Relaxed structures from a DFT study of RuCp2 adsorbed on Si0.5Ge0.5(100)-(2×1), with one Cl on each dimer atom

They can include metastable forms and reference structures, such as a clean host or a free molecule. Learned potentials proposed many of the starting structures, and made any amorphous part.

A slab (C10Cl8Ge28H26RuSi28), relaxed in r2SCAN+rVV10 with the first 32 atoms held:
101
Lattice="11.0667 0 0 0 11.0667 0 0 0 32" pbc="T T F"
H 3.596 0.844 5.008
H 9.13 0.837 5.006
H 4.705 1.918 5.013
H 10.255 1.961 5.027
H 0.814 3.579 5.035
H 6.37 3.603 5.013
H 1.926 4.693 5.019
H 7.489 4.716 5.039
H 9.122 6.337 5.039
H 3.593 6.367 5
H 4.722 7.495 5.027
H 10.248 7.492 5.04
H 0.82 9.111 5.042
H 6.348 9.117 5.04
H 1.931 10.231 5.012
H 7.464 10.232 5.009
Ge 2.767 0 5.954
Ge 8.3 0 5.954
Si 0 2.767 5.954
Ge 5.533 2.767 5.954
Ge 2.767 5.533 5.954
Si 8.3 5.533 5.954
Si 0 8.3 5.954
Si 5.533 8.3 5.954
Si 1.383 1.383 7.337
Ge 6.917 1.383 7.337
Si 4.15 4.15 7.337
Ge 9.683 4.15 7.337
Si 1.383 6.917 7.337
Si 6.917 6.917 7.337
Ge 4.15 9.683 7.337
Ge 9.683 9.683 7.337
Si 2.725 2.804 8.667
Si 0.047 5.514 8.697
Ge 5.537 5.532 8.717
Ge 2.752 8.28 8.735
Si 8.259 8.301 8.682
Si 5.547 11.047 8.709
Ge 0.002 0.043 8.757
Ge 8.332 2.742 8.779
Ge 4.115 1.382 9.986
Ge 9.661 6.898 9.988
Si 1.366 4.125 10.119
Si 6.938 4.162 10.06
Si 1.4 9.701 10.061
Si 9.715 1.399 10.216
Ge 4.163 6.922 10.207
Ge 6.907 9.665 10.156
Ge 5.538 2.772 11.368
Si 8.281 5.538 11.372
Ge 11.054 8.322 11.369
Si 2.771 11.056 11.375
Si 0.035 2.764 11.563
Ge 2.729 5.49 11.588
Si 5.539 8.306 11.626
Ge 8.339 11.059 11.616
Si 1.435 1.296 12.822
Si 6.968 6.843 12.841
Si 4.108 9.768 12.845
Ge 6.834 1.415 12.928
Ge 4.219 4.097 12.931
Ge 9.655 4.226 12.86
Ge 1.297 6.961 12.918
Si 9.773 9.628 12.903
Si 5.015 0.446 14.129
Ge 3.269 2.182 14.111
Ge 7.761 3.328 14.131
Si 6.037 5.094 14.12
Si 10.549 6.033 14.144
Ge 8.809 7.772 14.084
Ge 2.254 8.878 14.088
Si 0.487 10.607 14.081
Cl 0.017 0.051 16.009
Cl 5.552 5.623 16.037
Cl 2.717 2.686 16.141
Cl 11.006 5.541 16.076
Cl 8.266 8.279 16.117
Cl 2.768 8.401 16.136
Cl 5.499 11.014 16.055
Cl 8.264 2.851 16.181
H 8.376 11.024 17.18
H 10.989 8.431 17.374
C 8.344 11.044 18.257
C 10.937 8.483 18.449
H 6.795 9.499 18.743
H 9.85 1.551 18.778
H 9.385 6.948 18.948
H 1.382 10.055 18.949
C 9.124 0.821 19.104
C 7.505 10.237 19.085
C 10.087 7.696 19.285
C 0.643 9.344 19.285
Ru 9.593 9.804 19.548
C 7.768 10.583 20.446
C 8.768 0.536 20.458
C 10.334 8.072 20.641
C 0.27 9.091 20.641
H 9.18 1.01 21.335
H 7.292 10.152 21.313
H 9.851 7.659 21.512
H 0.675 9.581 21.512
